AsGaTeZn (space group Pmn21) | r2SCAN with spin-orbit coupling | r2SCAN valence-band split-off energy 0.610 eV | r2SCAN spin splitting at the valence band maximum 1 meV | r2SCAN Rashba coefficient α_R at the valence band maximum 0.23 eV Å | single-axis spin fraction at the valence band edge in r²SCAN 97 % | overall single-axis fraction of the VBM spin texture (r2SCAN) 92 %